First-principles data

crystal & case & functional & remark & result \\
\hline
clean (0001) surface of ruthenium & (cyclopentadienyl)tris(dimethylamido)hafnium adsorbed on a full inhibitor layer of butyltrihydroxysilane (bound by Si(nBu)(OH)3 → SiC4H11O3* + ½ H2; 5.1 per nm²), slab cell with a surface area of 1.57 nm² & r2SCAN+rVV10 & not checked against measurements & molecular adsorption energy (negative if bound) -0.71 eV \\
amorphous HfO2 with 6.7 OH per nm² & reaction O-H* + SiH3Cl → O-SiH3* + HCl, 1.19 nm² cell & r2SCAN+rVV10 & one patch of a glass that a learned potential made; other bonds change too & length of the new Si-O bond in the product 1.62 Å \\
clean (110) surface of tungsten & reaction HfCl4 → HfCl3* + Cl* at a full inhibitor layer of (3-aminopropyl)triethoxysilane (bound by APTES → SiC7H18NO2* + C2H5O*; 1.3 per nm²), less one molecule per cell,, slab cell with a surface area of 1.48 nm² & r2SCAN+rVV10 & not checked against measurements & transition-state energy (relative to the separated reactants) -3.12 eV; activation barrier (from the adsorbed state) 0.17 eV; shift of the transition-state energy by the inhibitor (inhibited less uninhibited surface, each at its best site) -0.10 eV; reaction energy (from the separated reactants to the adsorbed products) -3.21 eV \\
a-SiO$_2$ (4.1 OH/nm²) & HfCl4 adsorbed on a full inhibitor layer of benzoic acid (bound by PhCOOH + OH* → C7H5O2* + H2O; 3.4 per nm²), less one molecule per cell,, 10 Pa gas pressure, 1.45 nm² cell & transition-state theory on HSE06-D3(BJ)//r2SCAN+rVV10 & not checked against measurements; one patch of a glass that a learned potential made; the slab has a lower form; with estimated vibrations & log10 of the equilibrium fractional coverage by the intact molecule, ignoring reactions (250 °C) 0.0 \\
bare TiN(100) surface & trimethylgallium adsorbed on a full inhibitor layer of butanethiol (bound by BuSH → C4H9S* + ½ H2; 5.6 per nm²), less one molecule per cell,, slab cell with a surface area of 1.78 nm² & r2SCAN+rVV10 & not checked against measurements; the reference layer relaxed to a lower form & molecular adsorption energy (negative if bound) -0.42 eV \\
clean (111) surface of copper & reaction Ru(tmm)(CO)3 → Ru(tmm)(CO)2* + CO* (Ru(tmm)(CO)3 = tricarbonyl(trimethylenemethane)ruthenium) at a full inhibitor layer of 1-hexene (bound by BuCHCH2 → C6H11* + ½ H2; 2.7 per nm²), less one molecule per cell,, 10 Pa gas pressure, 1.48 nm² cell & transition-state theory on rev-vdW-DF2//r2SCAN+rVV10 & not checked against measurements; an unconfirmed saddle; the inhibitors move aside, over an unknown barrier; with estimated vibrations & Arrhenius activation energy of the reaction from the adsorbed state (250 °C) 0.50 eV; log10 of the rate constant of the reaction from the adsorbed state in s⁻¹ (250 °C) 8.3; log10 of the reverse rate constant in s⁻¹ (250 °C) 1.8; log10 of the forward rate per site in s⁻¹, ignoring the reverse reaction (250 °C) -1.2 \\